DFT results

Calculations on neutral V_Se (site 1 of 3) in Nb2 S1 Se3 (space group P-6m2) (36 atoms/cell) with MVS yield a density of states within about 0.4 eV of the Fermi level of 0.680 states/eV per atom.
With r²SCAN+SOC, we obtain for Nb_Ta in Mn1 Mo1 Ta2 (space group P4/mmm) (1 in every 16 substituted) a density of states within about 0.4 eV of the Fermi level of 0.595 states/eV per atom.